At the TPSS level, trigonal Al3Ti2W [P-3m1] shows a density of states within about 0.2 eV of the Fermi energy of 0.348 states/eV per atom. According to DFT (LDA), Lu2Si2O7 [P21/c] (remark: doubtful: it includes the strain energy of another functional's geometry) has a ΔEf of -3.59 eV atom⁻¹.